First-principles data

* GdSn2TaV8O28 in Pc: r²SCAN shear modulus 30 GPa, Young's modulus of elasticity 67 GPa
* Ti16O31 in Imm2: r²SCAN E_f -3.3 eV/atom
* NbW₈Cd in C2/m: r²SCAN cell volume per atom 16 A^3/atom
* Li₃YPt₂In₂ in P4̄m2: PBEsol cell volume per atom 17 A^3/atom
* Ba₁₁SrLu₂₃AgO₄₈ in P1: r²SCAN E_f -3.4 eV/atom
* MoGe₂ in P6₂22, spin polarization neglected: r²SCAN density 8.87 g/cm³, atomisation energy per atom 4.50 eV/atom, total DOS at the Fermi energy 0.07 per eV per atom [experimental value: MoGe2 (β, MoSi2 type, I4/mmm): density 8.91 g/cm³ (calculated from X-ray cell)]
* Mg6GeO8 in Fm-3m: r²SCAN density 3.90 g/cm³, decomposition energy (negative if stable) 11 meV per atom, atomisation energy per atom 5.23 eV/atom
* Cd₃(SH)S₂Cl(001) slab in Pm: r2SCAN+rVV10 (remark: from the mean of two unlike faces) CBM depth below vacuum (semi-local functional) 4.72 eV, ionization potential (semilocal DFT) 6.79 eV
* ScGeCl in P4/nmm: r2SCAN+rVV10 density 4.55 g/cm³, decomposition energy (negative if stable) 110 meV per atom, atomisation energy per atom 4.61 eV/atom, total DOS at the Fermi energy 0.20 per eV per atom
* Tl₃Hg₂Nb₃O₁₄ in R3̄m: r²SCAN calculated band gap 0.6 eV
* TaAu₂(001) slab in I4/mmm: r²SCAN surface formation energy 1.5 J/m²
* OsRh₁₅Ge₈ in Pm: LDA cell volume per atom 13 A^3/atom
* NdAgCl₄(201) slab in P4/nbm: r2SCAN+rVV10 surface formation energy 0.4 J/m²
* KHfTa₁₆Bi₂ in P4mm: r2SCAN+rVV10 density 14.83 g/cm³, decomposition energy (negative if stable) 48 meV per atom, atomisation energy per atom 7.34 eV/atom, total DOS at the Fermi energy 1.06 per eV per atom
* MgPtO₂(OH)₂ in P6₃/m: HSE06 calculated band gap 3.6 eV
* Ba₂₄Zr₃RuO₃₁S in P4mm: r²SCAN max. atomic moment 2.06 μB, magnetic polarization J 0.00 T, energy change from FM to the most stable non-FM ordering -1.6 meV per magnetic atom
* Sr₁₆Bi₇PdPtSc₇O₄₈ in P1: r²SCAN cell volume per atom 14 A^3/atom
* ordered In₀.₅Al₀.₅Bi in I4̄2d: r2SCAN+rVV10 bulk elastic modulus 42 GPa
* KSr2GdSn12O16 in P3: HSE06 calculated band gap 2.4 eV
* Ag₃F₂ in Im3̄m: r2SCAN+rVV10 density 7.35 g/cm³, decomposition energy (negative if stable) 310 meV per atom, atomisation energy per atom 2.93 eV/atom, total DOS at the Fermi energy 0.17 per eV per atom
* Co₈(IO₃F)(SO₄)₇ in Cm: r2SCAN+U max. atomic moment 2.63 μB, magnetic polarization J 0.00 T, energy change from FM to the most stable non-FM ordering -6 meV per magnetic atom
* MgScHf₃TiTa₂N₁₀ in Cm: r²SCAN total magnetic moment per atom 0.0 μ_B/atom
* CsNiCuP₂ in I4̄m2: r²SCAN bulk elastic modulus 43 GPa
* LiCuO₂ in P2₁/m: r2SCAN+U+rVV10 E_f -1.2 eV/atom